| Formula | Space group | Case | Method | Remark | Result | lab value |
|---|---|---|---|---|---|---|
| vacant N site near the interface of Si3N4 on both polar faces of Al0.25Ga0.75N | - | 1.8 Å into the amorphous Si3N4 from interface 2, the N face, (000-1), of Al0.25Ga0.75N against Si3N4, total charge +2, reaction: H in the N vacancy → the vacancy + H on a nearby anion | r2SCAN + harmonic transition-state theory | one path at one site in one model; only H's modes are counted; no tunnelling; not checked against measurements | k_f,H/k_f,D at 125 °C 2.0; k_f,H/k_f,D at 400 °C 1.7; reverse H/D kinetic isotope effect at 125 °C 3.6; reverse H/D kinetic isotope effect at 400 °C 2.2 | - |
| the aqueous equilibrium [Mg(HSO4)(H2O)5]⁺ ⇌ [Mg(SO4)(H2O)5] + H⁺ | - | ligand, in any protonation state: sulfate | PBE0-D3(BJ)/SMD//B3LYP-D4 with no outer waters and a literature proton hydration energy | the same calculation in ωB97M-V/SMD missed its lab check; the method's mean absolute error on like measurements is 4.1 log units | −log₁₀ K_a (T = 25 °C) -0.4 | - |
| 4H-carborundum | P6_3mc, no. 186 | defect pair of vanadium replacing Si and Al replacing Si, 4H polytype, charge 0, on the Si site with 4 C at 1.89 to 1.90 Å and the Si site with 4 C at 1.88 to 1.89 Å, atom: Al with 4 C at 1.96 to 2.03 Å, part of the defect | r²SCAN | - | ground-state q_Bader(Al) 2.29 e | - |
| H-terminated Si(100)-(2×1) (one H per dimer atom) | - | etch step (*Si)2(*SiH)Si• + NF3(g) → (*Si)2(*SiH)SiF + NF2(g) (the dangling bond taking F from NF3), 1.18 nm² slab model | r2SCAN+rVV10 | its k-points omit Γ, so the gap may be too wide | highest occupied level of the slab relative to the vacuum level before reaction -5.11 eV; slab conduction band minimum (CBM) including surface states, relative to vacuum, before reaction -3.98 eV; highest occupied orbital energy ε_HOMO of the slab relative to E_vac (post-step, any volatile product removed) -5.44 eV | - |
| ordered Hf0.5Zr0.5O2 | Pc, no. 7 | W–La defect pair (WHf–LaHf), polar orthorhombic phase, Hf and Zr in alternate (001) planes, charge -2, spin 3/2, about C1 symmetry, nucleus: La with 8 O at 2.23 to 3.00 Å, part of the defect, 3.44 Å from the atom with the most spin | r2SCAN on HSE06 geometries | hardly checked against measurements for such a metal; the isotropic part lacks core polarization | ¹³⁹La isotropic hyperfine coupling constant -1.26 MHz; lanthanum-139 axial hyperfine parameter b (with A∥ = a + 2b) -0.15 MHz | - |
| Si2N2O | Cmc21 | N on O's site next to N on O's site, charge +1, spin 1/2, about Cs symmetry, nucleus: O with 2 Si at 1.62 Å, 4.01 Å from the atom with the most spin | PBEsol on HSE06 geometries | - | ¹⁷O Fermi contact term -0.67 MHz; electron–nuclear dipolar coupling constant T for ¹⁷O (A∥ = A_iso + 2T) -0.77 MHz; C_Q(¹⁷O) -4.92 MHz; spin density integrated over the atom's Voronoi cell 0.005 electrons | - |
| AuAl2 | Fm-3m | Br trapped at a vacancy of Au, Br next to 8 Al, including the vacancy's formation, Br taken from Br2 gas, removed Au referred to the pure element | r2SCAN+rVV10 on rescaled r2SCAN geometries | not checked against measurements | solution energy without ZPE correction 2.63 eV; solution energy with zero-point vibrational energy (ZPVE) evaluated at the r2SCAN level 2.63 eV | - |
| polar orthorhombic hafnium dioxide | Pca2_1, no. 29 | N–C defect pair (NO–CO), charge 0, spin 1/2, on the O site with 4 Hf at a mean 2.18 Å and the O site with 4 Hf at a mean 2.18 Å, about C1 symmetry, nucleus: O with 3 Hf at 2.04 to 2.15 Å, 2.73 Å from the atom with the most spin | HSE06 | the electron may be partly the host's own | local p-channel spin population (PAW-sphere projection) 0.019 electrons | - |
| initially bare VN(100) after substitution of 3.0 N per nm², each by 3 Cl | - | A = 0.67 nm² per surface cell | r2SCAN+rVV10 | a rebuilt layer, which a real surface needn't reach; its electronic state is in doubt | average Bader charge, before surface modification, on surface V atoms that receive 1 added Cl 1.69 e; ⟨q_Bader⟩ after modification, surface V coordinated by 1 added Cl 1.65 e; starting mean length of the surviving V–N back bonds at surface V to which 1 added Cl will be bonded 2.039 Å; average backbond length to N after the modification for surface V bound to 1 of the added Cl (intact backbonds only) 2.017 Å | - |
| Si on C's site near the interface of SiO2 on 4H-SiC(1-100) | - | 1.9 Å into the 4H-SiC from interface 1, at a site bonded to 4 Si | HSE06 | one site in one model; this method missed its lab check | thermodynamic charge-state transition energy (+1/0) measured from the valence band top of 4H-SiC 0.25 eV; E_C − E(+1/0) for 4H-SiC 2.88 eV; ε(+1/0) − E_VBM, a-SiO2 2.41 eV; E_CBM(a-SiO2) − ε(+1/0) 5.07 eV | - |
| wurtzite gallium(III) nitride | P6_3mc, no. 186 | Al interstitial defect (Al_i), defect charge +1, conc. 1E20 cm-3, w/o free-carrier scattering, directional avg. | PBEsol (partly with r2SCAN force constants) + T-matrix and Boltzmann transport | the same calculation in r2SCAN missed its lab check on dopants that give free carriers; the defect's scattering is probably a little low; rough, as an atom is too loosely held to be harmonic | loss of lattice thermal conductivity (LTC) at 300 K 63 %; extra thermal resistivity at T = 300 K 7.7 m K/kW | - |
| NiCl2(10-14) with one added NiCl2 unit | - | reaction Ni(NMe3)* + 2 Cl* → NiCl2(NMe3)(g) at the added Ni atom (originally bonded to 4 Cl), 1.44 nm² cell | ωB97M-V//r2SCAN+rVV10 | not checked against measurements | E_des of the etch product 2.10 eV | - |
| zinc-blende gallium(III) phosphide | - | vacancy–N defect pair (VP–NP), charge +3, atom: P with 4 Ga at 2.34 to 2.41 Å, 3.8 Å from the defect | HSE06 ΔSCF on r2SCAN geometries | such values missed their lab check, which had only other elements; one k-point can split like atoms by about 0.3 eV | P 2p XPS chemical shift relative to the defect-free host 0.98 eV | - |
| Si0.5Ge0.5(100)-(2×1) with one Cl per dimer atom | - | etch step Cl2(g) → 2 Cl (together on the site's own Si), with the surface's Ge-Si (the named bond) and Si-Cl parted, and Ge-Cl formed (the first reaction of Cl2 near the Si-Ge back bond of (*Ge)(*Si)SiCl2; once the site has reacted with 1 Cl2), A = 1.22 nm² per surface cell | RPBE//r2SCAN+rVV10 | r2SCAN+rVV10 missed its lab check on barriers; a higher saddle may lie on the way; another bond may react more easily; includes the strain of a crowded layer; one random arrangement of the alloy | intrinsic barrier from the adsorbed state 1.24 eV; TS energy relative to separated reactants 1.38 eV; reverse barrier 2.02 eV; overall activation barrier (maximum energy increase from any state to a subsequent one) 1.38 eV | - |
| wurtzite AlN | P63mc | B on Al's site next to Zr on Al's site, in its lowest form at each charge | HSE06 | not checked against measurements | lowest principal value of the elastic dipole tensor for q = +1, E_F = E_VBM (positive = expansive) -5.3 eV; intermediate principal component of the defect elastic dipole in charge state +1, Fermi energy at the valence-band maximum, positive for a defect that expands the host -3.3 eV; maximum eigenvalue of the elastic dipole tensor P_ij for q = +1 and E_F = E_VBM (positive = expansive) -0.5 eV | - |
| Ta2C | P-3m1 | O trapped at a vacancy of Ta, O next to 5 Ta and 1 C, host C displaced off the lattice sites | PBEsol on rescaled r2SCAN geometries | not checked against measurements | E_b of interstitial O to the vacancy (no ZPE, E_b > 0 for attraction) 1.54 eV; O–vacancy binding energy (relative to interstitial O, positive for attraction, with r2SCAN ZPE correction) 1.54 eV | - |
| amorphous Sc2O3 | - | one N2 molecule, at one cell's bottleneck, in a ring of 5 Sc and 5 O atoms, centred 1.62 Å from the nearest atom of the undisturbed glass, closest contact N to O 2.15 Å | r2SCAN+rVV10 | a learned potential made the glass; bonds of the glass change; for the intact gas, which may also react with the glass; the gas is partly an ion, which semilocal DFT favours; a lower path may be missing | hop length d over the migration barrier 1.3 Å; largest net atomic displacement in the glass network on barrier crossing 1.6 Å; energy barrier for that single jump from its higher-energy side at coarser settings 0.06 eV; energy barrier for that single jump from its lower-energy side at coarser settings 0.62 eV | - |
| amorphous InGaZnO4 with a surface OH density of 6.9 nm⁻² | - | N atom (in C12H29N3Ta; bonded to 2 C and Ta, and to Ga of the surface) of the adsorbed product of the step O-H* + Ta(NtBu)(NEt2)3 → O-Ta(NtBu)(NEt2)2* + HNEt2, surface coverage 0.86 nm⁻² | r2SCAN ΔSCF on r2SCAN+rVV10 geometries | its lab check passed, but had no case like this; one small patch, and a learned potential made the glass; the surface is metastable, as it has a lower form; the product may have lower forms | N 1s core ionization energy (relative to the vacuum level of the surface with no adsorbate, calibrated using one experimental peak) 403.27 eV | - |
| zirconium mononitride | Fm-3m, no. 225 | vacancy-assisted Ir migration, substitutional on the N site, paired with a N vacancy, chemical potentials limited by the elemental phases or spontaneous vacancy formation, competing compounds neglected | RPBE on r2SCAN geometries | the same calculation in r2SCAN missed its lab check; diffusion in real samples may be far faster | Zr-rich activation energy for diffusion via equilibrium vacancies 3.07 eV; N-rich activation energy for diffusion via equilibrium vacancies 5.05 eV | - |
| β-Si3N4(0001) with 6.0 NH2 and 6.0 NH per nm² | - | reaction N-SiHCl2* + NH2 → N-SiHCl(NH2)* + Cl (ligand's substitution by a radical; following N-H* + SiHCl3 → N-SiHCl2* + HCl; the grafted Si is bonded to one NH of the surface), 1.50 nm² cell | rev-vdW-DF2//r2SCAN+rVV10 | not checked against measurements; an electron probably moves on adsorption; the surface has already gained unpaired spins | adsorption energy of the reactant before it reacts (negative values mean binding) -1.28 eV | - |
| the reaction Ni(CH3)Cl* + H* → NiCl* + CH4* on Al-terminated NiAl(100) | - | - | harmonic transition-state theory on rev-vdW-DF2 | this method missed its lab check on barriers | log10 of the forward rate constant in s⁻¹ at 200 °C, per site at unit coverages 1.6; log10 of the forward rate constant in s⁻¹ at 300 °C, per site at unit coverages 3.7; log10 of the forward rate constant in s⁻¹ at 400 °C, per site at unit coverages 5.2; log10 of the backward rate constant in site⁻¹ s⁻¹ at 300 °C and unit coverages 6.0 | - |
| α-quartz (SiO2) (0001) with 9.7 geminal silanols per nm² and 2.8 per nm² of added HCl | - | one impact of a neutral 25 eV Ar atom, normal incidence, aim point 0.1 Å from the highest-lying Si, line–atom distances 1.83 Å (H, 1.2 Å above top) and 1.46 Å (H, 0.7 Å above top), 0 K slab | r2SCAN molecular dynamics | the total energy wasn't well conserved; one trajectory, not a mean | highest recoil energy among the slab's silicon atoms 2.90 eV; highest recoil energy among the slab's oxygen atoms 7.00 eV; highest recoil energy among the slab's hydrogen atoms 1.10 eV; highest recoil energy among the slab's chlorine atoms 0.44 eV | - |
| hydroxylated w-ZnO(0001) with a bridging OH coverage of 5.6 nm⁻² | - | I atom (bonded to Si; accepting an H bond from O) of intact adsorbed SiH2I2, surface coverage 0.92 nm⁻² | r2SCAN on r2SCAN+rVV10 geometries | the slab has an unscreened polarization field; at best metastable, as a reacted form is lower; a bond of the surface opens | ground-state partial charge on I from Bader analysis -0.61 e; final-state Bader charge of I, including the core-hole charge 0.08 e; Bader electrons gained by the adsorbate upon core-hole creation (overestimates the charge transfer) 0.18 | - |
| aqueous cleavage of the Ge-O bond of Ge(GeH3)3-OH (a cluster model of germanium) by HF2⁻ | - | 3 extra explicit H2O, [etchant] = 1 M, associative alternative to the lowest pathway found | r2SCAN-D4/SMD//B3LYP-D4 | this method missed its lab check; rough, as a constrained structure stands in for a saddle | Gibbs free energy barrier at 25 °C (largest rise from the reactants or any preceding minimum) 46.7 kJ/mol | - |
| V_O+H complex in a-InWO with In:W = 5:1 | - | - | HISS | a learned potential made the glass; not checked against measurements | standard deviation of the per-H reaction energy for H uptake by the vacancy from H2 gas across sites, charge state 0 when empty, +1 when filled, E_F at the conduction band minimum 1.02 eV | - |
| O vacancy near the interface of monoclinic ZrO2(001) on amorphous SiO2 | - | 1.9 Å from interface 2 in a-SiO2, coordinated by 2 Si | HSE06 | one site in one model; a metastable level; not converged with the cell's size; this method missed its lab check | ε(+2/+1) − E_VBM (monoclinic ZrO2) 4.40 eV; (+2/+1) charge transition level below the CBM of monoclinic ZrO2 0.81 eV; ε(+2/+1) − E_VBM, a-SiO2 5.02 eV; E_CBM(a-SiO2) − ε(+2/+1) 2.46 eV | - |
| ferroelectric o-phase (Pca21) ZrO2 (001) layer between two grounded W (110) contacts | - | 8 cation planes thick, bcc W strained to fit the film, abrupt single-domain model, polarization counted from cubic fluorite, with 1/2 F added for each outermost cation at its top interface, polarized toward the top interface, planes counted from the interface that the polarization points away from | r2SCAN+rVV10 | not checked against measurements | mean cation Bader charge q_Bader in cation plane 7 2.68 e; mean cation Bader charge q_Bader in cation plane 8 2.44 e | - |
| diamond-cubic germanium | - | substitutional Cd impurity (CdGe), at the measured lattice, charge -1, spin 1/2, about Cs symmetry, nucleus: Ge with 4 Ge at 2.44 to 2.46 Å, 6.25 Å from the atom with the most spin, mean of 2 alike | DD-PBE0 on HSE06 geometries | probably depends on the cell's size; sensitive to the k-mesh; the isotropic part lacks core polarization | ⁷³Ge isotropic HF parameter a -2.58 MHz; ⁷³Ge axial hyperfine parameter b (defined by A∥ = a + 2b) -1.64 MHz | - |
| freestanding monolayer β-antimonene with one adsorbed Ni atom | - | - | HSE06 | such sites, shapes and spins missed their lab check | M_tot (spin only, q = +1) 1 μB; d(Ni–Sb) to the nearest neighbour at q = +1 2.56 Å; atomic charge of Ni by Bader partitioning, total charge +1 -0.11 e; M_tot (spin only, q = 0) 0.0 μB; d(Ni–Sb) to the nearest neighbour at q = 0 2.58 Å; atomic charge of Ni by Bader partitioning, total charge 0 -0.26 e | - |
| ordered Sc0.125Al0.875N | Cm, no. 8 | Bi replacing Sc (BiSc), alloy with ordered site occupancies | HSE06 | - | highest stable charge state 2 e | - |
| rutile titania | - | Os replacing Ti (OsTi), charge 0, spin 1, about D2h symmetry, nucleus: O with 2 Ti at 1.90 to 1.97 Å and 1 Os at 2.01 Å, 2.01 Å from the atom with the most spin, mean of 4 alike | HSE06 | - | ¹⁷O Fermi contact term -1.57 MHz; electron–nuclear dipolar coupling constant T for ¹⁷O (A∥ = A_iso + 2T) -4.29 MHz; C_Q(¹⁷O) -3.91 MHz; electric field gradient asymmetry parameter 0.39; spin density integrated over the atom's Voronoi cell 0.053 electrons; local p-channel spin population (PAW-sphere projection) 0.031 electrons | - |
| cubic zinc(II) sulfide | - | Li replacing Zn (LiZn) | r2SCAN with HSE06 band edges + a polaron self-interaction correction | may be too deep; the host's gap may be too narrow; this method missed its lab check | trap level E_t − E_v (-/0) 0.21 eV; trap depth E_c − E_t (-/0) 3.17 eV | ZnS (phase not stated): defect level above the valence band = 150 meV (for Li, acceptor) |